Calculated properties

Within hybrid DFT (HSE06), C_Si-F_C in 4H-SiC (4H polytype, charge +2, spin 1/2, on the hexagonal site of Si and the quasi-cubic site of C, about Cs symmetry, nucleus: C with 3 C at 1.56 to 1.57 Å, part of the defect and with the most spin) is found to have an isotropic ¹³C hyperfine coupling constant of 102 MHz, an axial component b of the carbon-13 hyperfine tensor (A∥ = a + 2b) of 58.2 MHz, a Voronoi spin population of the atom of 0.556 electrons, a net s-electron spin within the atom's projector augmented-wave sphere of 0.025 electrons and a site-projected net spin of p character (PAW sphere) of 0.317 electrons. Within DD-PBE0 on HSE06 geometries, Ag_Zn-Ga_Zn in B4 ZnO (charge +1, spin 1/2, about C1 symmetry, nucleus: Zn with 4 O at 1.96 to 1.99 Å, 3.08 Å from the atom with the most spin) (remark: the isotropic part lacks core polarization) is found to have a ⁶⁷Zn Fermi contact parameter a of -5.68 MHz and a ⁶⁷Zn dipolar hyperfine coupling T (A∥ = a_iso + 2T) of 0.79 MHz. the reaction Hf(N(CH3)2)4(NH2)* → Hf(HN(CH3)2)(N(CH3)2)3(NH)* on Hf/N-terminated HfN(100) was studied in harmonic transition-state theory on RPBE//rev-vdW-DF2, where its log10(kf/s⁻¹) at 200 °C equals 0.2, its log10(kf/s⁻¹) at 300 °C equals 2.3, its log10(kf/s⁻¹) at 400 °C equals 3.8 and its log10 of the reverse rate constant in s⁻¹ at 300 °C equals 3.1. Within DFT (r2SCAN), N_O-Zr_Sc in bixbyite Sc₂O₃ (charge -2, C1 symmetry, local vibrational mode: the only one) (remark: its lab check passed, but had no case like this; may lie within the host's longitudinal optical band) is found to have a harmonic ¹⁴N → ¹⁵N isotope shift for the defect N atom of -5.2 cm^-1 and a Δω_harm (¹⁶O → ¹⁸O at a nearby O site) of -3.0 cm^-1. gaseous YCp2Br (name: bromobis(cyclopentadienyl)yttrium) was studied in binary-encounter-Bethe (BEB) theory on Hartree-Fock orbitals with an ωB97M-V threshold (remark: not checked against measurements), where its Maxwellian electron-impact ionization rate coefficient at Te = 2 eV equals 1.3e-15 m³/s, its Maxwellian electron-impact ionization rate coefficient at Te = 3 eV equals 8.6e-15 m³/s, its Maxwellian electron-impact ionization rate coefficient at Te = 5 eV equals 4.8e-14 m³/s and its Maxwellian electron-impact ionization rate coefficient at Te = 10 eV equals 2.2e-13 m³/s. Zr_Hf in HfO₂ (hafnium oxide) in Pca2₁ (charge -1, spin 1/2, about C1 symmetry, nucleus: Zr with 7 O at 2.10 to 2.29 Å, part of the defect and with the most spin) was studied in DD-PBE0 on HSE06 geometries (remark: not checked against measurements; the electron may be partly the host's own), where its quadrupolar coupling constant of ⁹¹Zr equals 33.4 MHz. A free-standing wire, 0.63 nm across and running along [111], of TiN (titanium nitride) in Fm3̄m (24 atoms per repeat, as Ti12N12) was studied in RPBE on rescaled r2SCAN geometries, where its minimum local magnetic moment (negative if antiparallel to the largest) equals -0.22 μB and its net magnetic moment per 24-atom cell (sum of atomic moments) equals 0.48 μB. Within r2SCAN+rVV10 + harmonic transition-state theory on rescaled rev-vdW-DF2 geometries and vibrations, inward diffusion of N at the stepped Rh(211) surface (the most weakly bound atom of an adsorbed layer of 9.9 N atoms/nm² (7 per cell), with the others left on the surface, from its most stable site on the surface to that up to 2.15 Å deep) (remark: not checked against measurements; the slab may have a lower magnetic state; metastable, as a structure with two adatoms bonded lies lower; a whole plane shifted sideways, so it may depend on the slab's size) is found to have a lg(k/s⁻¹) at 200 °C of 3.6, a lg(k/s⁻¹) at 300 °C of 5.3 and a lg(k/s⁻¹) at 400 °C of 6.5. Ge_Ga-Li_Ga in wurtzite GaN (charge +1, spin 1, about C1 symmetry, nucleus: Ga with 4 N at 1.92 to 1.95 Å, 3.88 Å from the atom with the most spin) was studied in hybrid DFT (HSE06) (remark: the isotropic part lacks core polarization), where its gallium-69 contact hyperfine constant equals -52.5 MHz and its ⁶⁹Ga anisotropic hyperfine parameter b (A∥ = a + 2b) equals 0.69 MHz. Within harmonic transition-state theory on rev-vdW-DF2, the reaction AlH(CH3)2* → AlH(CH3)* + CH3* on Al-terminated RuAl(100) precovered with 1.9 dmbd per nm² (1.61 nm² cell, dmbd: 2,3-dimethylbutadiene) (remark: this method missed its lab check on clean surfaces' barriers; the program warned about an electronic state) is found to have a 300 °C reverse rate constant per site at unit coverages, log10(k/s⁻¹) of 5.1. A W atom (bonded to 10 W at 2.65 to 3.15 Å and 1 Hf at 3.15 Å; 3.8 Å from the defect's centre; in the electrode's outer plane) at N on O's site (1.5 Å outside the electrode's outer plane) in a stack of monoclinic HfO2(010) between W(110) electrodes was studied in DFT (r2SCAN) (remark: one small model of the interface; atoms move off their sites), where its ground-state Bader charge of W equals -0.30 e. the short-circuited Ru/wz-Al₀.₆₇Sc₀.₃₃N/Ru heterostructure with all layers (0001)-oriented (8 cation planes thick, ordered alloy with zigzag chains of the rarer cation, hcp Ru strained to fit the film, abrupt single-domain model, with 1 N added for each outermost cation at its top interface, polarized toward the top interface, at the interface that the polarization points away from) was studied in r2SCAN+rVV10 (remark: not checked against measurements), where its areal density of N(film)–Ru(electrode) contacts equals 16.9 per nm², its min. contact length (film N to electrode Ru) equals 2.06 Å, its average length of interfacial contacts between N atoms of the film and Ru atoms of the electrode equals 2.28 Å, its areal density of Al(film)–Ru(electrode) contacts equals 13.3 per nm², its min. contact length (film Al to electrode Ru) equals 2.68 Å and its average length of interfacial contacts between Al atoms of the film and Ru atoms of the electrode equals 2.91 Å. As_Ge-Si_Ge in tetragonal GeO₂ (charge 0, spin 1/2, about C2v symmetry, nucleus: As with 6 O at 1.94 to 1.95 Å, part of the defect and with the most spin) was studied in hybrid DFT (HSE06) (remark: this charge is never the stable one), where its quadrupole coupling constant e²qQ/h of ⁷⁵As equals -25.5 MHz, its quadrupolar asymmetry parameter ηQ equals 0.63, its Voronoi spin population of the atom equals 0.285 electrons, its net s-electron spin within the atom's projector augmented-wave sphere equals 0.321 electrons, its site-projected net spin of p character (PAW sphere) equals -0.012 electrons and its d-orbital spin population in the atom's PAW sphere equals -0.002 electrons. Within DD-PBE0 on HSE06 geometries, vanadium at an interstitial site in zinc-blende Si₀.₅Ge₀.₅ (an ordered alloy, charge +2, spin 3/2, about Td symmetry, nucleus: Si with 4 Ge at 2.40 Å, 6.07 Å from the atom with the most spin, mean of 12 alike) (remark: the isotropic part lacks core polarization) is found to have an isotropic hyperfine constant a(²⁹Si) of -1.18 MHz and an anisotropic ²⁹Si hyperfine constant b (A∥ = a + 2b) of -0.23 MHz. Ta in the Σ5 (001) twist grain boundary of FCC Cu (one solute atom per 0.64 nm²) was studied in DFT (r2SCAN) (remark: only its sign was checked against measurements), where its Δ(2γ_int) per solute atom in the Rice-Wang model, solute at its most stable site on either fracture surface (negative = embrittling) equals 0.32 eV and its solute-induced change in work of separation, with the solute at its most stable site on either fracture surface equals 0.08 J/m^2. Within DFT (r2SCAN), N_O near the a-SiO₂/a-InGaZnO₄ interface (0.8 Å into the amorphous InGaZnO4 from interface 1, at a site bonded to 1 Ga + 1 In + 1 Si) (remark: one site in one model; one charge is only metastable; the glass itself may hold the carrier; includes a wider rearrangement of the stack; not converged with the cell's size; the same calculation in HSE06 missed its lab check) is found to have a thermodynamic transition level ε(+3/+2) relative to the valence band maximum of amorphous InGaZnO₄ of 1.60 eV. Within PBE0-D3(BJ)/SMD//B3LYP-D4 with no outer waters, the solution equilibrium [Cr(C₂H₈N₂)(H₂O)₄]^3+ + C₂H₈N₂ <=> [Cr(C₂H₈N₂)₂(H₂O)₂]^3+ + 2 H₂O with water as the solvent (ligand, in any protonation state: ethylenediamine) (remark: the same calculation in ωB97M-V/SMD missed its lab check; the method's mean absolute error on like measurements is 10.0 log units) is found to have a log10 K_assoc at T = 25 °C of 17.5. Within ωB97M-V/SMD//B3LYP-D4 with no outer waters and a literature proton hydration energy, the ionization equilibrium [Pt(CH₃N₅)(OH)(H₂O)₂]⁺ ⇌ H⁺ + [Pt(CH₂N₅)(OH)(H₂O)₂] in aqueous media (ligand, in any protonation state: 5-aminotetrazolate) (remark: this method missed its lab check; the method's mean absolute error on like measurements is 4.1 log units) is found to have a −log Ka at 25 °C of 1.8 and a ΔrG⦵(25 °C) of 10.3 kJ mol⁻¹. A Si atom (bonded to 4 O at 1.59 to 1.83 Å; 2.3 Å from the defect's centre; 2.2 Å into the amorphous SiO2 from the interface) at an O vacancy (charge +2; 3.1 Å into the amorphous SiO2 from the interface) in a stack of a-Al₂O₃ on a-SiO₂ was studied in PBEsol ΔSCF on HSE06 geometries (remark: atoms' shifts narrowly missed their lab check; one small model of the interface; atoms move off their sites; the frozen core made Si's shifts 12% too large in test molecules), where its final-state contribution to the Si 2p core-level shift relative to the same atom without the defect equals -0.04 eV. The reaction 1/2 Br2(g) → Br(surface) on bare Pd(111) following bromine adsorption, 15.3 × 10¹⁴ cm⁻² Br added (0.79 nm² cell) was studied in RPBE//r2SCAN+rVV10 (remark: r2SCAN+rVV10 missed its lab check; a rebuilt layer, which a real surface needn't reach; its electronic state is in doubt; r2SCAN+rVV10's magnetism here may be an artefact), where its integral reaction energy at this coverage, averaged from zero coverage equals -0.56 eV and its mean ΔE_rxn from 11.5 nm⁻² up to this coverage equals -0.35 eV. Within DFT (r2SCAN), a Zn atom (bonded to 4 O at 1.96 to 2.03 Å) in non-crystalline Ga-Zn oxide of metal composition Ga:Zn = 1:5 (defect-free, quenched sample 3) (remark: such values missed their lab check; a learned potential made the glass) is found to have a ⁶⁷Zn quadrupole coupling constant (C_Q) of -22.3 MHz and a ηQ of 0.39. Within BEEF-vdW on rev-vdW-DF2 geometries, an ordered monolayer of the carboxylic acid C5H10O2 (R-COOH → RCOO* + H*, R = butyl, H* on a surface anion) on bare tetragonal SrTiO3(001), SrO-ended (3.3 molecules per nm², 1 per cell) (remark: not checked against measurements) is found to have a ΔE_rxn per molecule (vs uncoated surface + gas, negative if favourable) of -2.26 eV. Within rev-vdW-DF2, the reaction SiHCH3* → CH3* + SiH* on Si/Ti-terminated Ti5Si3(0001) (remark: this method missed its lab check; the program warned about an electronic state; the barrier may be too low, as DFT didn't follow the whole path) is found to have an Ea from the adsorbed reactant of 1.06 eV. Within PBEsol with a finer k-mesh on r2SCAN+rVV10 geometries, a wurtzite-phase Al₀.₈₆B₀.₁₄N(0001) layer between two copper (111) contacts held at the same potential (8 cation planes thick, ordered alloy with zigzag chains of the rarer cation, fcc Cu strained to fit the film, abrupt single-domain model) (remark: the same calculation in HSE06 missed its lab check; the electrode is strained by up to 6.1%) is found to have a conduction-band offset from the electrode Fermi level (P away from the interface) of 3.22 eV, an electron barrier Φe at the interface with positive bound polarization charge of 2.66 eV, a p-type Schottky barrier with polarisation pointing away from the interface of 1.20 eV and a Φp (P pointing toward the interface) of 1.76 eV.